Task: estimate the r2SCAN result for the (01-12) surface of MgZr(BO3)2 (R-3).
Answer: r2SCAN molecular adsorption energy of H2 -0.09 eV

Q: What does r2SCAN give for the (11-22) face of zirconium lead telluride (Zr5Pb3Te) (P6_3/mcm)?
A: The r2SCAN molecular adsorption energy of H2 is -0.40 eV.

Q: What does r2SCAN give for the (011) face of Pr3Cu4Sn4 intermetallic (Immm)?
A: The r2SCAN molecular adsorption energy of H2 is -0.18 eV.

Task: estimate the r2SCAN result for the (111) face of Co4ZnGa11 intermetallic (P2/m).
Answer: r2SCAN molecular adsorption energy of H2 -0.88 eV